With HSE06 on r2SCAN+rVV10 geometries, we obtain for 6-layer MoS2 stacked AbA CaC AbA CaC AbA BcB from the bottom up (site order: bottom to top, uppercase = anion) (remark: not checked against measurements) a VBM at Γ relative to the vacuum level above of -5.809 eV, a fraction of the VBM state localized on layer 1 from the bottom of 3 %, a fraction of the VBM state localized on layer 2 from the bottom of 13 %, a fraction of the VBM state localized on layer 3 from the bottom of 28 %, a fraction of the VBM state localized on layer 4 from the bottom of 29 % and a fraction of the VBM state localized on layer 5 from the bottom of 22 %.

With PBEsol on r2SCAN+rVV10 geometries, we obtain for a shorted capacitor of polar (Pca21) Hf0.5Zr0.5O2 (111) between Pt(111) electrodes (6 cation planes thick, ordered alloy, fcc Pt strained to fit the film, abrupt single-domain model, polarization counted from cubic fluorite, with Al in place of all the outermost cations and 1/2 O removed for each outermost cation at its top interface, polarized toward the top interface) (remark: not checked against measurements; an electrode reconstructed) an electric field in the film perpendicular to the interfaces (positive in the polarisation direction) of 2.9 MV/cm.

With DFT-HSE06, we obtain for O interstitial near the o-Hf0.5Zr0.5O2(100)/a-SiO2 interface (d = 0.5 Å into a-SiO2 (interface 2), coordination 1 O + 1 Zr for charge 0 and 1 Hf + 1 Si + 1 Zr for charge -2) (remark: one site in one model; the defect moves or rebonds away from this site) a net spin magnetic moment in charge state -1 of 1 Bohr magnetons, a nearest-neighbor distance of the O atom, to Si, charge state -1 of 1.593 angstrom, a Q(O) from IAO analysis, charge state -1 of -0.90 e and a largest atomic Hirshfeld spin population, on O, charge state -1 of 0.79 Bohr magnetons.

With r2SCAN+rVV10, we obtain for the etch step PF3(g) → F (on 3 Y) + PF2 (on 1 O and 1 Y) (PF3 breaking its P-F bond) on bare bixbyite Y2O3(111) (1.94 nm² cell) (remark: the adsorbed state is a chemically bound adduct; the path starts from an adduct) a ZPE(adsorbed reactant state) − ZPE(separated reactants) of 0.01 eV.

With RPBE//rev-vdW-DF2, we obtain for the surface reaction CH3CHCH3* → CH3CCH3* + H* over θ-CuAl2(101) (Al/Cu termination) a transition-state energy relative to the adsorbed reactant of 1.42 eV.

Calculations on Hf(HF)NF2* formation from Hf(NH)F3* on Hf/N-terminated HfN(100) with optB88-vdW//rev-vdW-DF2 (remark: the same calculation in rev-vdW-DF2 missed its lab check; probably too high; no saddle, and the path may rise further) yield an activation energy along the proposed path, from the adsorbed reactant of 3.06 eV.

With r2SCAN+rVV10, we obtain for a substrate-free ZrO2 film with a thickness of 3 cation layers, cut parallel to the (100) plane of the polar Pca21 crystal (polar axis along c, clean surfaces) (remark: not checked against measurements; it may have no barrier to the lower form; only metastable) a layer-resolved ECoN, cation layer 1 from the higher-E_vac surface of 4.8, a layer-resolved ECoN, cation layer 2 from the higher-E_vac surface of 6.4 and a layer-resolved ECoN, cation layer 3 from the higher-E_vac surface of 4.8.

Calculations on the Fe_B defect in cubic boron nitride (BN) in #216 (charge 0, spin 5/2, about Td symmetry, nucleus: N with 4 B at 1.54 to 1.57 Å, 3.98 Å from the atom with the most spin, mean of 12 alike) with r2SCAN on HSE06 geometries yield a ¹⁴N NQCC of -0.33 MHz and a Voronoi spin population of the atom of 0.014 electrons.

With DFT-HSE06, we obtain for vanadium on Zr's site in free-standing monolayer ZrNCl (β) (remark: such values missed their lab check) a charge-state transition level (0/+1) referenced to the VBM of 1.53 eV, a charge-state transition level (0/+1) under the CBM of 1.36 eV, an ε(+1/0) − E_vac of -5.90 eV, a charge-state transition level (-1/0) referenced to the VBM of 2.14 eV, a charge-state transition level (-1/0) under the CBM of 0.75 eV and an ε(0/-1) − E_vac of -5.29 eV.

With DFT-r2SCAN, we obtain for substitutional nitrogen (N_O) with additional hydrogen near the a-Al2O3/a-InGa3Zn2O8 heterointerface (within non-crystalline InGa3Zn2O8, 0.2 Å from interface no. 1) (remark: one site in one model; a nearby site is lower; a lower state of another sort isn't counted; includes a wider rearrangement of the stack; an unsure charge correction; the passivant doesn't stay bonded at the defect; not checked against measurements) a hydrogen binding energy (positive when bound, relative to the free atom) for a charge-conserving reaction at q = +5 of 4.55 eV.

With DFT-HSE06, we obtain for Au on Zn's site in MgZn7Se8 in F-43m (an ordered alloy, on the 4b site with 4 Se neighbours at a mean 2.47 Å) (remark: a charge may not be stable) a maximum stable charge state of 1 e and a lowest stable defect charge state of -1 e.

With optB88-vdW//rev-vdW-DF2, we obtain for Ir(CO)3 on Ir(100) (remark: the same calculation in rev-vdW-DF2 missed its lab check) a formation energy relative to Ir(s), CH4(g), H2O(g) and H2(g) of 2.62 eV.

Calculations on a nearest-neighbor S_O–W_Hf pair in m-hafnia (charge -1, spin 3/2, on the O site with 3 Hf at a mean 2.08 Å, about C1 symmetry, nucleus: O with 1 W at 2.08 Å and 3 Hf at 2.08 to 2.19 Å, 2.08 Å from the atom with the most spin) with DFT-HSE06 yield a principal component of A(¹⁷O) with the smallest absolute value of -1.82 MHz, a principal component of A(¹⁷O) with the second-largest magnitude of 2.89 MHz, a ¹⁷O principal hyperfine coupling constant (largest in magnitude) of -3.62 MHz and a core contribution to the ¹⁷O Fermi contact term of 2.19 MHz.

Calculations on W on Mo's site in a stack of amorphous Al2O3 between Mo(110) electrodes with 6.2 more O per nm² (in the electrode's outer plane at interface 1, at a site bonded to 6 Mo + 3 O, 8.9×10¹³ per cm²) with DFT-HSE06 (remark: one site in one model; a hybrid's energy for a metal is a doubtful reference; not checked against measurements) yield a formation energy at the electrode's Fermi level (against bcc W and bcc Mo) of 0.25 eV.

Calculations on a substrate-free Hf0.5Zr0.5O2 film with a thickness of 6 cation layers, cut parallel to the (111) plane of the polar Pca21 crystal (polar axis c, Hf and Zr in alternate planes, with 1 × (OH⁻ added on the positive face and H⁺ added on the negative face), doped with 2 Y for Hf and 1 O vacancy per 45 Å² cell, dopants in the middle layers) with r2SCAN+rVV10 (remark: not checked against measurements; the doped film is only metastable; sensitive to the arrangement of H; the k-mesh can miss a band edge) yield an IP of the P+ surface of 6.58 eV, an ionization potential of the negatively polarized surface of 5.86 eV, an electron affinity of the positive polar surface of 2.89 eV, an electron affinity χ of the negatively poled surface of 2.17 eV and a theoretical bandgap energy (counting any surface states) of 3.70 eV.

Calculations on the Al_i defect in cubic boron arsenide (lowest-energy structure on the migration pathway) with DFT-PBEsol (remark: not checked against measurements) yield an elastic dipole P at charge +3, Fermi level at the valence band maximum, with Pij = P δij (positive for expansion of the host) of 15.0 eV.

Calculations on Re_3/SiO2(101) (α-cristobalite, 2.4 OSiMe3 nm⁻², 2.4 OH nm⁻²) (energetically preferred 3D or upright adsorption geometry) with r2SCAN+rVV10 (remark: may include a change of the surface itself; an atom lies within the surface) yield a shortest Re-Re distance in the cluster of 2.18 angstrom, a shortest interatomic distance to H in the surface of 2.09 angstrom, a net Bader charge of the cluster of 0.19 e, a net Hirshfeld spin moment of the cluster of 1.0 Bohr magnetons and a cluster adhesion energy referenced to the unrelaxed gas-phase cluster in its supported shape (positive means bound) of 2.06 eV.

Calculations on interstitial H in a heterostructure of amorphous Al2O3 between TiN(001) electrodes carrying 5.2 extra O per square nanometre (4.4 Å from the outer electrode plane, interface 1, amorphous Al2O3 region, 8.6×10¹³ per cm²) with DFT-r2SCAN (remark: one site in one model; includes another atom's leaving its site; only one void was searched; not checked against measurements) yield a formation energy with EF at the electrode Fermi level, relative to H2 molecules of -0.82 eV.

With HSE06 on r2SCAN geometries, we obtain for a Ga atom (bonded to 4 O at 1.83 to 1.89 Å) in amorphous In-Ga-O with In:Ga = 1:2 (melt-quench model no. 8, without defects) (remark: such values missed their lab check; a learned potential made the glass) a ⁷¹Ga quadrupole coupling C_Q (eQV_zz/h) of 24.0 MHz.

With r2SCAN on r2SCAN+rVV10 geometries, we obtain for the reaction C-C + HBr → C-Br + H-C of one molecule with one C-C bond in hydrogen-containing amorphous carbon (36 at.% H, cell formula C96H54) (at the bond with the most stable TS found) (remark: barely checked against measurements; the glass is a bond-switching model; probably about 0.2 eV too low, to judge by coupled cluster on molecules; the molecule may have easier ways to react) an Ea (from the molecule's lowest state next to the bond) of 0.78 eV.

With rev-vdW-DF2, we obtain for the band of the antisymmetric Ru-B stretch of B bonded to three Ru (mixed with the antisymmetric stretch of H bonded to B and Ru; the higher in wavenumber of 2 such; one mode per cell) at the reacting site after the step BH3 → BH2* + H* on bare Ru(0001) (1.0 nm² cell) (remark: the product may have lower forms) a mean bond distance of the stretching bonds of 2.083 angstrom.

Calculations on the reaction Zn(C2H5)2(g) + 1/2 [CoCl2]2(g) → Co(s) + ZnCl2(g) + C2H4(g) + C2H6(g) with ωB97M(2) with measured sublimation enthalpies (remark: the same calculation in ωB97M-V missed its lab check) yield a change in enthalpy on reaction, ΔH, at 298 K of -1.72 eV.

Calculations on a Ga atom (bonded to 5 O; 3.72 Å from the defect) at an O vacancy holding one H (charge +1; as H on metal; the missing O was bonded to 1 In, 1 Ga and 1 Zn; nearest metals Ga at 1.9 Å, In at 2.2 Å, Zn at 2.2 Å, Ga at 3.4 Å and Ga at 3.6 Å) in a-InGaZnO (In:Ga:Zn = 1:4:1) with DFT-r2SCAN (remark: such values missed their lab check; a learned potential made the glass) yield a ⁷¹Ga quadrupole coupling C_Q (eQV_zz/h) of -7.8 MHz and an electric field gradient asymmetry parameter of 0.44.

Calculations on CH2 on Si-terminated NiSi2(111) with a preadsorbed CH3 density of 3.5 × 10¹⁴ cm⁻² (1.15 nm² surface supercell) with rev-vdW-DF2 yield a d_min(C–Si), adsorbate C to surface Si of 1.83 angstrom, a d_min(C–Ni), adsorbate C to surface Ni of 2.10 angstrom and a C–H bond distance in the adsorbate of 1.10 angstrom.